Simulation summary

La2Y2Au3 in I213 by r²SCAN -> V<sub>zz</sub>(La) -8.48 ×10²¹ V/m², (V<sub>xx</sub> − V<sub>yy</sub>)/V<sub>zz</sub> at the La site 0.00, size of the La NMR quadrupolar coupling C<sub>Q</sub> 42.2 MHz, highest La NQR frequency 9.05 MHz, V<sub>zz</sub>(Y) -0.30 ×10²¹ V/m², (V<sub>xx</sub> − V<sub>yy</sub>)/V<sub>zz</sub> at the Y site 0.00